Calculated properties

formula, system, functional, remark, result
MoCp(CO)2(NO) adsorbed on Mo(110) precovered with 1.1 (Cp) per nm², lateral cell area: 1.75 nm², rev-vdW-DF2, it may split as it lands, nearest-neighbor distance from adsorbate Mo to surface Mo 2.80 Å; closest C(ads)–Mo(surf) contact 2.19 Å; closest O(ads)–Mo(surf) contact 2.10 Å; closest N(ads)–Mo(surf) contact 2.10 Å; maximum Mo–C bond distance in the adsorbate 2.36 Å; intramolecular C–C bond length of the adsorbed species 1.43 Å
Mo(HCl)(NH2)Cl3 adsorbed on Mo/N-terminated β-Mo2N(001), -, rev-vdW-DF2, -, nearest-neighbor distance from adsorbate Mo to surface Mo 2.85 Å; closest Cl(ads)–Mo(surf) contact 2.47 Å; closest N(ads)–Mo(surf) contact 2.13 Å; maximum Mo–Cl bond distance in the adsorbate 2.75 Å; intramolecular Cl–H bond length of the adsorbed species 1.30 Å; intramolecular Mo–N bond length of the adsorbed species 2.09 Å